Simulation summary

crystal	space group	system	method	remark	result
Cu2MgBa(11-20) surface	R-3m	6.8 Å thick film	TM	doubtful	electronic DOS in a window of about ±0.2 eV centered on the Fermi energy 0.524 states/eV per atom
Mo5W5Ge6	P1	neutral W_Mo (6-fold site), vs. pure elements, 32 atoms/cell	SOGGA	doubtful: it includes the strain energy of another functional's geometry	ΔE_f 0.43 eV
Sc2Pd4ZnIn	R-3m	(10-10) surface, 5.2 Å film	HSE06	-	E_vac − E_F 3.82 eV
Ir6Zr2B	Fm-3m	-	PBEsol	-	cell volume per atom 14.4 Å³ per atom
InZnBa2(110) surface	Fm-3m	8.7 Å thick film	r2SCAN	-	electronic DOS in a window of about ±0.2 eV centered on the Fermi energy 0.927 states/eV per atom
Ag2CaSr	P4/mmm	-	LDA	-	calculated bandgap energy 0.00 eV
GaAg3Mg4	P4/mmm	Cd_Ag (site 2 of 2), on 1 of 12 sublattice sites	PET-MAD-S 1.6 (machine-learned potential)	doubtful: it relaxed to a cell whose proportions differ from the given one's by over 8%	substitution energy E_sub 0.27 eV
Mg2Sc2Pt3	R-3m	(11-20) surface, 9.1 Å film	r2SCAN	-	surface energy per unit area 1.33 J/m2
Al3Pd2Co	P4/mmm	Ru_Co, on 1 of 4 sublattice sites	r2SCAN+rVV10	-	electronic DOS in a window of about ±0.4 eV centered on the Fermi energy 0.327 states/eV per atom; degree of spin polarisation around E_F 3.99 %; highest spin moment of any atom 0.885 μB
RhRuZr4	P4/mmm	-	LDA	-	electronic DOS in a window of about ±0.2 eV centered on the Fermi energy 0.830 states/eV per atom
Zr4SiC2P	P-6m2	(11-20) surface, 8.4 Å film	r2SCAN	-	electronic DOS in a window of about ±0.2 eV centered on the Fermi energy 0.323 states/eV per atom
Bi3SeS3	P2_1/m	P_Se, on 1 of 4 sublattice sites	r2SCAN	doubtful	substitution energy E_sub 0.43 eV
Ni4BaO8	R-3m	Be_O (site 1 of 2), on 1 of 16 sublattice sites	r2SCAN	doubtful: a label or description may not fit the structure that was computed	substitution energy E_sub -1.05 eV
Sc4AsTe2Se2	C2/m	-	r2SCAN+SOC	-	electronic DOS in a window of about ±0.4 eV centered on the Fermi energy 0.373 states/eV per atom; alloy formation enthalpy from the I4/m parent compounds Sc4AsSe4 and Sc4AsTe4 23.95 meV/atom
Ga2CuAsTe2(100) surface	I-4m2	8.3 Å thick film	r2SCAN	-	surface energy per unit area 0.50 J/m2
MoTiW2Te8	Pmm2	neutral Te_i, vs. pure elements, 24 atoms/cell	HSE06	doubtful: it includes the strain energy of another functional's geometry	ΔE_f 2.65 eV
Co2MnTa(110) surface	Fm-3m	8.3 Å thick film	PBEsol	-	electronic DOS in a window of about ±0.2 eV centered on the Fermi energy 0.692 states/eV per atom; degree of spin polarisation around E_F 14.94 %; highest spin moment of any atom 3.582 μB
Pd4Rh2La2B	P4/mmm	neutral V_Pd (13-fold site), 36-site supercell	r2SCAN	-	electronic DOS in a window of about ±0.4 eV centered on the Fermi energy 0.190 states/eV per atom
Ta3CrTi2C6	C2/m	neutral Cr_Ta (site 1 of 2), vs. pure elements, 24 atoms/cell	optPBE-vdW	doubtful: it includes the strain energy of another functional's geometry	ΔE_f 1.56 eV
In5Ge(100) surface	Cmmm	10.6 Å thick film	BEEF-vdW	-	electronic DOS in a window of about ±0.2 eV centered on the Fermi energy 0.475 states/eV per atom
stannite-type HgCu2GeS4	-	-	LDA	-	calculated HOMO-LUMO gap 0.032 eV
AgSe3I	Pmna	-	r2SCAN-L	-	calculated max. energy gap near E_F 1.683 eV; calculated HOMO-LUMO gap 1.683 eV
Al8NiTa2Nb	Fmmm	-	r2SCAN	-	enthalpy of formation -0.26 eV/atom
Ag2LaMg	P6_3/mmc	-	r2SCAN	-	cell volume per atom 24.0 Å³ per atom